| Formula | Space group | Method | Result |
|---|---|---|---|
| Tl2MgSnSe4 | I-42m | r2SCAN+rVV10 | ∂Eg/∂p -89.3 meV/GPa; calculated ∂Eg/∂(ln V) 2.75 eV; calculated dE_g^dir/d ln V 2.75 eV; bulk modulus (K) 30.8 GPa |
| Hf₂ZrSe | Cmcm | r2SCAN | imaginary part of the interband dielectric function at 3 eV 16; imaginary part of the interband dielectric function at 5 eV 9.3 |